| crystal | symmetry | case | theory | remark | result |
|---|---|---|---|---|---|
| amorphous indium-gallium oxide (1:2 In:Ga) | - | Ga atom (bonded to 4 O; 3.25 Å from the defect) at an O vacancy (charge +2; the missing O was bonded to 1 In and 2 Ga; nearest metals Ga at 2.0 Å, Ga at 2.1 Å, In at 2.2 Å, Ga at 3.3 Å and Ga at 3.5 Å) | DFT-r2SCAN | not checked against measurements; a learned potential made the glass; without the cell's charged background, about 0.2 eV higher per unit of positive charge; with the core hole its sign may differ | Ga 1s BE shift (initial state only) vs. mean Ga BE of the defect-free film -0.05 eV; Ga 1s binding energy shift in the initial-state approximation, relative to the same atom without the defect 0.13 eV |
| amorphous In-Zn oxide (In:Zn = 1:2) | - | O atom (bonded to 4 Zn at 1.94 to 2.04 Å), defect-free, quenched sample 7 | LAK on r2SCAN geometries | such values missed their lab check; a learned potential made the glass; the sign means little, as η is near 1 | ¹⁷O quadrupole coupling constant (C_Q) 1.25 MHz |
| aqueous conversion of [Pb(SO4)(OH)(H2O)]⁻ (distorted trigonal pyramidal, singlet, ligand bound by 1 sulfuryl O) to [Pb(SO4)(OH)(H2O)2]⁻ (seesaw, singlet, ligand bound by 1 sulfuryl O) | - | balanced by liquid water; ligand, in any protonation state: sulfate | LC-ωPBE-D3(BJ)/SMD//B3LYP-D4 with no outer waters | not checked against measurements | change in standard Gibbs free energy at 25 °C 16.3 kJ mol⁻¹ |
| Ca-substituted wurtzite ZnO (41.7% cation-site substitution) | - | zero external stress, single Zn28Ca20O48 SQS cell, concerted ferroelectric switching via layered hexagonal geometry | DFT-PBEsol | not checked against measurements | ΔEsw (switching barrier) 32.8 meV per formula unit; total energy change on polarization reversal with the dopant configuration frozen -6.3 meV per formula unit; c-axis spontaneous polarization, half the polarization change on switching 59.9 μC/cm² |
| nucleophilic cleavage by F⁻ of the Si–N bond in the Si(OH)3-NHSiH3 cluster model of Si3N4 in aqueous media | - | 1 M etchant, 2 more waters treated explicitly, associative channel | ωB97M-V/C-PCM//B3LYP-D4 | this method missed its lab check; the change with temperature is unreliable; ωB97M-V's Si-N barriers are far below those from measured etch rates | log10 of the per-bond transition state theory rate in s⁻¹ at 80 °C in 1 M etchant 3.6 |
| hydrogenation of hfac* by H2O* to hfacH* and OH* on Ir(100) | - | Hhfac: hexafluoroacetylacetone (enol), hfac: hexafluoroacetylacetonate | rev-vdW-DF2 | - | length of the breaking O-H bond in the transition state 1.77 Å; forming O-H bond distance at the TS 1.02 Å; magnitude of the TS imaginary frequency with the slab atoms held fixed 155 cm-1; net charge on the adsorbate at the saddle point (Bader partitioning) -1.10 e; change in forward activation energy on including zero-point energy 0.01 eV |
| hexagonal La2O3 | P-3m1 | Zr on La's site next to interstitial O, charge +2, spin 1/2, about C1 symmetry, nucleus: Zr with 6 O at 2.05 to 2.33 Å, part of the defect, 2.33 Å from the atom with the most spin | PBEsol on HSE06 geometries | the isotropic part is numerically unsure by about 3 MHz; the isotropic part lacks core polarization | a_iso(⁹¹Zr) 7.61 MHz |
| hydroxylated β-Ga2O3(010), with 5.8 terminal OH and 5.8 bridging OH per nm² | - | reaction O-H* + In(NMe2)3 → O-In(NMe2)2* + HNMe2 (first ligand exchange), 1.37 nm² cell | rev-vdW-DF2//r2SCAN+rVV10 | r2SCAN+rVV10 missed its lab check on barriers; a barrierless path may exist | transition-state energy relative to the separated reactants -1.60 eV; reverse barrier from the adsorbed products 0.04 eV |
| bare Cu(100) | - | ordered monolayer of the phosphonic acid C2H7O3P (R-PO(OH)2 → RPO3H* + ½ H2, R = ethyl) | optB88-vdW on rev-vdW-DF2 geometries | not checked against measurements; a small difference, which magnifies errors; at one density or more, a proton has passed between the heads, so the equation gives their average form | reaction energy per additional molecule as coverage goes from 4.51 to 5.26 nm⁻² (negative if favourable) -1.8 eV |
| amorphous Ga-Zn oxide (Ga:Zn = 1:1) | - | Ga atom (bonded to 4 O at 1.84 to 1.88 Å), defect-free, quenched sample 5 | r2SCAN with semicore states | such values missed their lab check; a learned potential made the glass | NQCC C_Q for Ga-71 19.3 MHz |
| interstitial H in amorphous Ga-Zn oxide (Ga:Zn = 2:1) | - | - | DD-PBE0 + transition-state theory with r2SCAN prefactors | a learned potential made the glass; the activation energy is too high, to judge by measurements | standard deviation over samples of Ea for defect diffusion, charge state +1, T from 100 to 400 °C 0.16 eV |
| a 4-atom Cu cluster on α-cristobalite SiO2(101) with 2.4 OSiMe3 and 2.4 OH per nm² | - | - | r2SCAN+rVV10 | this method missed its lab check; reactions weren't searched for, so a lower one may exist | energy of the surface-bond-breaking configuration relative to the lowest-energy intact configuration -1.21 eV |